DFT results

Bi2Te2Se [R-3m], sheet, 3 layers / LDA / valence band maximum below the vacuum level 5.25 eV